According to HSE06, KNbO3 (space group Amm2, orthorhombic) has a computed band gap of 3.42 eV.